Calculations on the (001) facet of niningerite (MgS) (d_slab = 15.7 Å) with DFT-r2SCAN yield an ionization potential (IP) of 5.76 eV.

Calculations on a sheet of Bi3SbS6 with HSE06@PBE (remark: doubtful) yield an ionization potential (IP) of 5.90 eV.

With DFT (LDA), we obtain for a (11-20)-oriented rhombohedral GeSnSSe surface (R3m) (d_slab = 4.0 Å) an ionization potential (IP) of 4.92 eV.

With DFT-PBE, we obtain for a 2D sheet of BiSbTe3 an ionization potential (IP) of 5.21 eV.

Calculations on the (100) surface of HfTiO4 (C2) (4.8 Å film) with DFT-PBEsol yield an ionization potential (IP) of 7.99 eV.

With DFT-r2SCAN, we obtain for a (010)-oriented monoclinic MgCd2SeTe2 surface (Cm) (d_slab = 6.7 Å) an ionization potential (IP) of 5.81 eV.

With DFT-PBEsol, we obtain for a 2D sheet of hexagonal InS (P63/mmc) (N = 3 layers) an ionization potential (IP) of 5.99 eV.

Calculations on the (11-20) surface of RbLuOS (R3m) (3.7 Å film) with DFT-PBEsol yield an ionization potential (IP) of 4.57 eV.

With DFT (LDA), we obtain for a 2D sheet of rhombohedral BiSbSeTe2 (R3m) (layer count 1) (remark: doubtful) an ionization potential (IP) of 5.36 eV.

Calculations on the (0001) surface of ilmenite-type ZnSnO3 (R-3) (4.7 Å film) with DFT-PBEsol yield an ionization potential (IP) of 6.79 eV.

Calculations on a (001)-oriented orthorhombic BaH2 surface (d_slab = 11.6 Å) with DFT-r2SCAN yield an ionization potential (IP) of 3.82 eV.

Calculations on a (010)-oriented monoclinic GaAl3As3Sb surface (Cm) (d_slab = 4.1 Å) with PBE+D3(BJ) yield an ionization potential (IP) of 5.45 eV.

With PBE+D3, we obtain for a (110)-oriented zincblende CdO surface (d_slab = 10.9 Å) an ionization potential (IP) of 5.58 eV.

Calculations on a (10-10)-oriented rhombohedral Na2ClBr surface (R-3m) (d_slab = 10.8 Å) with HSE03 yield an ionization potential (IP) of 6.08 eV.

Calculations on a (11-20)-oriented rhombohedral K4NaCl5 surface (R-3m) (d_slab = 6.6 Å) with WC yield an ionization potential (IP) of 5.33 eV.

Calculations on a sheet of 3R-MoSSe (R3m) (2 layers) with DFT-HSE06 (remark: doubtful) yield an ionization potential (IP) of 6.17 eV.